Computed values

formula	case	functional	remark	result
atomic Cl adsorbed on bare Cu(110)	coverage 0.93 per nm²	RPBE	the same calculation in r2SCAN+rVV10 missed its lab check	adsorption energy (negative if bound) -3.28 eV; adsorption energy (against half a free Cl2 molecule) -1.98 eV
amorphous Ta2O5 surface bearing 4.7 OH groups per nm²	MoO2Cl2 adsorbed on a full inhibitor layer of acetic acid (bound by AcOH + OH* → C2H3O2* + H2O; 3.9 per nm²), 1.27 nm² surface unit cell	r2SCAN+rVV10	not checked against measurements; one patch of a glass that a learned potential made; the slab has a lower form	molecular adsorption energy (negative if bound) -1.37 eV
Sr3Ti2O7 in the Ruddlesden-Popper structure with 2 substitutional Ca on the Sr sublattice per 2-formula-unit cell	lowest arrangement found, stress-free, space group Cc, the ideal Ruddlesden-Popper cell's axes a ≤ b	PBEsol	not checked against measurements; includes local shifts around the defects	mean polar displacement of Ti along a 0.043 Å; mean polar displacement of Ti along b 0.043 Å; mean polar displacement of Ti along c 0.008 Å
amorphous SiO2 with 4.1 OH per nm²	Hf atom (in C8H20HfO4; bonded to 4 O, and to O of the surface) of reacted Hf(OEt)4 (split into C6H15HfO3 (on O) and C2H5O (on Si)), coverage 0.34 per nm²	r2SCAN ΔSCF on r2SCAN+rVV10 geometries	not checked against measurements; one small patch, and a learned potential made the glass; the surface is metastable, as it has a lower form; other products may be lower; less sure for a transition metal in a compound	core-level Hf 4f7/2 binding-energy shift (relative to Hf bonded to 4 O in gaseous Hf(OEt)4) -0.10 eV; initial-state part of the Hf 4f7/2 shift (relative to Hf bonded to 4 O in gaseous Hf(OEt)4) 0.46 eV; final-state (screening) part of the Hf 4f7/2 shift (relative to Hf bonded to 4 O in gaseous Hf(OEt)4) -0.56 eV
F-43m InAs host with silicon incorporated at 3.12% of the indium lattice positions (5.6×10²⁰ cm⁻³)	periodic impurity array (q = 0), undoped r2SCAN+rVV10 latt. params., w/o SOC	LAK on r2SCAN geometries	not checked against measurements	Fermi level above the conduction band edge (undoped host with as many electrons in rigid bands) 1.183 eV; density of states at the Fermi level (undoped host with as many electrons in rigid bands) 3.2e+21 per eV per cm³
Al-doped rutile TiO2 with 2 Al replacing Ti and 1 O vacancy per 8 formula units	epitaxial (110) film at 50% of the coherent strain on IrO2, lowest in energy of the configurations tested, space group Cm, referred to ideal rutile axes, a ≤ b	r2SCAN+rVV10	not checked against measurements	lattice constant a 4.491 Å; lattice constant b 4.491 Å; lattice constant c 3.058 Å; volume per formula unit 30.82 Å³; largest deviation of a cell angle from 90° 1.4 degrees
Li–Ta pair (neutral atoms, isolated)	lowest state found, E(AB) − E(A) − E(B)	scalar-relativistic r2SCAN	not checked against measurements; lacks spin-orbit coupling, which matters here	interaction energy (0.7 Å apart) 121.6 eV; interaction energy (0.8 Å apart) 75.47 eV; interaction energy (0.9 Å apart) 47.47 eV; interaction energy (1 Å apart) 30.03 eV; interaction energy (1.1 Å apart) 19.16 eV; interaction energy (1.2 Å apart) 12.44 eV
tetragonal (P42/nmc) Hf0.5Zr0.5O2:Sc with Sc at a cation-site fraction of 6.25% and compensating V_O at an O-site fraction of 1.56%	fully relaxed Hf15Zr15Sc2O63 supercell, one special quasi-random structure	r2SCAN+rVV10	not checked against measurements	Hill bulk modulus 181 GPa; Hill shear modulus 62 GPa
the gas-phase dissociative electron attachment e⁻ + NiCl2(AsH3) → NiCl(AsH3)⁻ (rearranged) + Cl	-	B2GP-PLYP-D3(BJ)//ωB97X-D3(BJ)	not checked against measurements	thermochemical threshold energy at 0 K 1.46 eV
SiH4 adsorbed on Si(111)-(1×1)-Cl with monolayer Cl termination of the top Si atoms	non-dissociative adsorption, θ = 0.87 nm⁻²	ωB97M-V//r2SCAN+rVV10	not checked against measurements	adsorption energy (negative if bound) -0.16 eV
H-terminated Si(001)-(2×1) with one C atom in the nearest equivalent surface site not bonded to the reaction site	reaction H* + H* → H2(g) (recombinative desorption) at the two atoms of one dimer (Si-H and Si-H), surface cell area 2.36 nm²	transition-state theory on rev-vdW-DF2//r2SCAN+rVV10	r2SCAN+rVV10 missed its lab check on barriers	log10 of the rate constant of crossing the barrier in s⁻¹ (400 °C) -4.8; log10 of the rate constant of crossing the barrier in s⁻¹ (600 °C) -0.6; log10 of the rate constant of crossing the barrier in s⁻¹ (800 °C) 2.0; log10 of the rate constant of crossing the barrier in s⁻¹ (1000 °C) 3.8
gaseous NiH(dmap)	name: (1-dimethylamino-2-propoxo)hydridonickel	r2SCAN-D4//ωB97X-D3(BJ)	not checked against measurements	vertical ionization energy 7.82 eV; adiabatic ionization energy 7.42 eV; vertical electron affinity 0.52 eV; adiabatic electron affinity 0.77 eV; anion vertical detachment energy 0.99 eV